Task: estimate the AM05 result for a neutral O monovacancy (V_O) in TaNO (I41md) (supercell size: 30 atoms).
Answer: calculated maximum gap around the Fermi energy 1.526 eV and calculated gap between the highest occupied and lowest unoccupied levels 0.000 eV
Experiment gives undoped TaNO (P21/c) a band gap of 2.5 eV (approximate value).